First-principles data

Within HSE06 hybrid DFT, C adatom on freestanding monolayer 1T-PtSe2 (remark: the same atoms are lower as another defect; such sites, shapes and spins missed their lab check) is found to have a C height above the top atomic layer in charge state +1 of 0.15 Å, a Bader charge on C (q = +1) of -0.59 e, a net spin magnetic moment (q = 0) of 0.0 Bohr magnetons, a nearest-neighbour C–Se distance in charge state 0 of 1.79 Å, a C height above the top atomic layer in charge state 0 of 0.10 Å and a Bader charge on C (q = 0) of -0.46 e.